When monoclinic RhTeCl (space group C2/m) is calculated with r2SCAN+D3(BJ) (remark: doubtful), the mean electron mass is 0.48 electron masses. We ran GGA-PBEsol on trigonal TiCdTeO₆ (space group P312) and found that its mean electron mass is 0.43 electron masses.